First-principles data

With DFT-HSE06, we obtain for BScN₂ (P4̄m2, no. 115) a calculated minimum direct band gap of 2.042 eV.